{"compound": "monoclinic Ag3In(PO4)2", "space_group": "C2/m, no. 12", "method": "r2SCAN+SOC", "band gap E_g including spin-orbit coupling (r2SCAN) [eV]": 1.75}
{"compound": "cubic TlBi3F10", "space_group": "Fm-3m, no. 225", "method": "DFT-HSE06", "theoretical VBM–CBM gap [eV]": 5.76}
{"compound": "monoclinic RbH5", "space_group": "C2/m, no. 12", "method": "r2SCAN shifted to the HSE06 gap", "absorption threshold for vertical transitions at α = 1 μm⁻¹ [eV]": 3.62, "theoretical absorption onset relative to the band gap [eV]": 0.35, "absorption threshold for vertical transitions at α = 10 μm⁻¹ [eV]": 3.73, "absorption coefficient at 589 nm from direct transitions [per μm]": 0.00, "theoretical maximum power conversion efficiency of a 0.5 μm thick solar cell from direct absorption [%]": 0.7}
{"compound": "tetragonal K2SrPuF8", "space_group": "I-4m2, no. 119", "method": "DFT-r2SCAN", "average volume per atom [Å³ per atom]": 16.4}